We ran PBEsol on r²SCAN geometries on a sodium-on-molybdenum substitution in Mo3Si in Pm-3n, #223 (remark: not checked against measurements) and found that its solution energy of Na relative to bulk Na and bulk Mo is 3.51 eV.
We ran r²SCAN+rVV10 on r²SCAN geometries on an extra Bi atom in porous organosilicate glass (SiCOH) with two methyl groups to three Si (charge +1, Fermi level at mid-gap, mean over cells' lowest sites) (remark: not checked against measurements; the glass is a bond-switching model) and found that its incorporation energy with respect to bulk Bi is 2.88 eV and its solution energy relative to a free Bi atom is 0.33 eV.
We ran PBEsol on rescaled r²SCAN geometries on Ar trapped at a vacancy of C in TiC in Fm-3m (Ar next to 6 Ti and 12 C, including the vacancy's formation, Ar taken from Ar gas, removed C referred to the pure element) (remark: not checked against measurements) and found that its energy of solution ΔE_sol (ZPE not included) is 5.97 eV and its energy of solution corrected for zero-point vibrations using r2SCAN frequencies is 6.02 eV.
When an added Ti atom in a-SiN:H (H content 20 at.%) (defect charge +1, E_F at mid-gap, mean over cells (lowest-energy site in each)) is calculated with PBEsol on r²SCAN geometries (remark: not checked against measurements; the glass is a bond-switching model), the incorporation energy with respect to bulk Ti is -0.09 eV and the solution energy relative to a free Ti atom is -5.91 eV.
We ran RPBE on r²SCAN geometries on a substitutional cadmium dopant in Ir in Fm-3m, #225 (remark: not checked against measurements) and found that its heat of solution of Cd from bulk cadmium is 1.14 eV.
We ran r²SCAN+rVV10 on rescaled r²SCAN geometries on one Ar atom captured by the Ti monovacancy in Ti2N in P42/mnm, #136 (Ar adjacent to 4 N and 5 Ti, E_f(vacancy) included, reference states: Ar gas for the solute, pure Ti for the removed atom) (remark: not checked against measurements) and found that its energy of solution ΔE_sol (ZPE not included) is 8.13 eV and its energy of solution corrected for zero-point vibrations using r2SCAN frequencies is 8.17 eV.
We ran RPBE on r²SCAN geometries on a lithium-on-aluminum substitution in Al3Ni2 in P-3m1, #164 (most favorable crystallographically distinct site, rich conditions limited only by the pure elements or spontaneous vacancies, no other intermetallics or compounds included) (remark: not checked against measurements) and found that its dissolution energy of Li from bulk Li (Ni-rich) is 0.27 eV and its dissolution energy of Li from bulk Li (Al-rich) is 1.26 eV.
We ran PBEsol on r²SCAN geometries on a zirconium-on-tantalum substitution in Ta2C in P-3m1, #164 (remark: not checked against measurements) and found that its solution energy of Zr relative to bulk Zr and bulk Ta is 0.26 eV.
When an extra Ir atom in amorphous La2Si2O7 (charge +1, Fermi level at mid-gap, mean over cells' lowest sites) is calculated with HSE06 on r²SCAN geometries (remark: not checked against measurements; a learned potential made the glass), the solution energy relative to a free Ir atom is -3.68 eV.
When Zr on W's site in WN in Pm-3m is calculated with DFT-r2SCAN (remark: not checked against measurements), the solution energy of Zr relative to bulk Zr and bulk W is -0.87 eV.
When one NH3 molecule in non-crystalline SiOₓ of composition x = 1.75 (Si40O70 cell) (at the minimum-energy site of one simulation cell, centre 2.69 Å from the closest atom of the guest-free glass, closest contact N···Si = 2.46 Å) is calculated with r²SCAN+rVV10 (remark: not checked against measurements; the glass is a bond-switching model), the solution energy E_sol (gas-phase reference, negative = bound) is -0.69 eV and the zero-point correction to the dissolution energy is 0.10 eV.
We ran DFT-r2SCAN on a potassium-on-molybdenum substitution in Mo2C in Pbcn, #60 (rich limits from the elemental reference phases or the onset of spontaneous vacancy formation, neglecting secondary compound phases) (remark: not checked against measurements) and found that its dissolution energy of K from bulk K (Mo-rich) is 5.74 eV and its dissolution energy of K from bulk K (C-rich) is 5.49 eV.
When an Ir atom dissolved interstitially in amorphous AlN (defect charge -1, E_F at mid-gap, mean over cells (lowest-energy site in each)) is calculated with PBEsol on r²SCAN geometries (remark: not checked against measurements; a learned potential made the glass), the incorporation energy with respect to bulk Ir is 2.41 eV and the solution energy relative to a free Ir atom is -5.96 eV.
When Ge on Rh's site in RhSi in Pnma (rich limits set by the pure elements or spontaneous vacancies, ignoring other compounds) is calculated with optB86b-vdW on r²SCAN geometries (remark: not checked against measurements), the dissolution energy of Ge from bulk Ge (Rh-rich) is 2.93 eV and the dissolution energy of Ge from bulk Ge (Si-rich) is 1.36 eV.
When a palladium-on-silicon substitution in NiSi2 in Fm-3m, #225 is calculated with DFT-r2SCAN (remark: not checked against measurements; may not be converged with the cell's size), the solution energy of Pd relative to bulk Pd and bulk Si is -1.20 eV.
We ran RPBE on r²SCAN geometries on a gallium-on-niobium substitution in Nb2N in P-31m, #162 (remark: not checked against measurements) and found that its solution energy of Ga relative to bulk Ga and bulk Nb is 2.17 eV.
When Br trapped at a vacancy of W in WC in P-6m2 (Br next to 6 C and 2 W, including the vacancy's formation, Br taken from HBr with release of H2, removed W referred to the pure element) is calculated with DFT-r2SCAN (remark: not checked against measurements), the energy of solution ΔE_sol (ZPE not included) is 10.07 eV and the ZPE-corrected solution energy is 10.07 eV.
When an interstitial platinum atom in AlTi2N in P63/mmc, #194 is calculated with RPBE on r²SCAN geometries (remark: not checked against measurements), the heat of solution of Pt from bulk platinum is 0.22 eV.
When one chlorine atom captured by a single vacancy in Fe in Im-3m, #229 (FM state, Cl 14-fold coordinated to Fe, vacancy formation energy included, Cl chemical potential from Cl2(g)) is calculated with r²SCAN on rescaled RPBE geometries (remark: not checked against measurements; this functional tends to overestimate metals' moments), the energy of solution ΔE_sol (ZPE not included) is 1.57 eV and the solution energy including RPBE zero-point energy is 1.56 eV.
When an Rh atom dissolved interstitially in amorphous HfAl2O5 (defect charge -1, E_F at mid-gap, mean over cells (lowest-energy site in each)) is calculated with PBEsol on r²SCAN geometries (remark: not checked against measurements; a learned potential made the glass; the glass settled further in some cells), the incorporation energy with respect to bulk Rh is 3.44 eV and the solution energy relative to a free Rh atom is -3.23 eV.
We ran PBEsol on r²SCAN geometries on an yttrium-on-titanium substitution in Ti5Si3 in P63/mcm, #193 (lowest-energy inequivalent site) (remark: not checked against measurements) and found that its solution energy of Y relative to bulk Y and bulk Ti is 0.84 eV.
We ran RPBE on r²SCAN geometries on an V atom dissolved interstitially in amorphous TaC (seeded in the largest open-volume sites and relaxed, site-averaged) (remark: not checked against measurements; a learned potential made the glass; an estimate, as the glass settled further at some sites; the glass settled further at some sites) and found that its incorporation energy with respect to bulk V is -1.09 eV.
We ran DFT-r2SCAN on Ni on Os's site in OsAl in Pm-3m (remark: not checked against measurements) and found that its solution energy of Ni relative to bulk Ni and bulk Os is -0.52 eV.
When Be on Si's site in WSi2 in I4/mmm is calculated with RPBE on r²SCAN geometries (remark: not checked against measurements; may not be converged with the cell's size), the solution energy of Be relative to bulk Be and bulk Si is 0.14 eV.
We ran HSE06 on r²SCAN geometries on an Ni atom dissolved interstitially in amorphous In2O3 (defect charge +2, E_F at mid-gap, mean over cells (lowest-energy site in each)) (remark: not checked against measurements; a learned potential made the glass; charge or spin leaves the guest in some cells; an electronic state is unsure; this method may prefer other sites) and found that its solution energy relative to a free Ni atom is -6.16 eV.
When Ga on Si's site in TaSi2 in P6222 (rich limits set by the pure elements or spontaneous vacancies, ignoring other compounds) is calculated with RPBE on r²SCAN geometries (remark: not checked against measurements), the dissolution energy of Ga from bulk Ga (Ta-rich) is -0.28 eV and the dissolution energy of Ga from bulk Ga (Si-rich) is 0.38 eV.
When interstitial Fe in Ti3SiC2 in P63/mmc is calculated with DFT-r2SCAN (remark: not checked against measurements), the heat of solution of Fe from bulk iron is 1.07 eV.
When an osmium-on-tantalum substitution in TaC in Fm-3m, #225 (rich limits from the elemental reference phases or the onset of spontaneous vacancy formation, neglecting secondary compound phases) is calculated with optB86b-vdW on r²SCAN geometries (remark: not checked against measurements), the dissolution energy of Os from bulk Os (Ta-rich) is 3.10 eV and the dissolution energy of Os from bulk Os (C-rich) is 2.50 eV.
We ran r²SCAN on r²SCAN+rVV10 geometries on one N2 molecule in GeO2 in non-crystalline form (at the minimum-energy site of one simulation cell, centre 3.22 Å from the closest atom of the guest-free glass, closest contact N···O = 3.02 Å) (remark: not checked against measurements; a learned potential made the glass) and found that its solution energy E_sol (gas-phase reference, negative = bound) is -0.11 eV.
We ran r²SCAN+rVV10 on rescaled r²SCAN geometries on F trapped at a vacancy of Ru in RuTi in Pm-3m (F next to 1 Ru and 4 Ti, including the vacancy's formation, F taken from HF with release of H2, removed Ru referred to the pure element) (remark: not checked against measurements) and found that its energy of solution ΔE_sol (ZPE not included) is 2.76 eV and its energy of solution corrected for zero-point vibrations using r2SCAN frequencies is 2.70 eV.
We ran RPBE on rescaled r²SCAN geometries on an interstitial boron atom in MoN in Pnma, #62 (lowest-energy site, α-rhombohedral B reference) (remark: not checked against measurements; the defect's cell may have distorted, which slightly raises its energy) and found that its energy of solution ΔE_sol (ZPE not included) is 3.14 eV.
When a substitutional rhodium dopant in Au in Fm-3m, #225 is calculated with RPBE on r²SCAN geometries (remark: not checked against measurements), the heat of solution of Rh from bulk rhodium is 0.36 eV.